Simulation summary

When Tl₆Al₅GaS₃Se₉ in P31m, #157 is calculated with PBE+D4 (remark: doubtful: it includes the strain energy of another functional's geometry), the enthalpy of mixing ΔH_mix from the P3m1 end members Tl₂Ga₂SSe₃ and Tl₂Al₂SSe₃ is -2.794 meV/atom.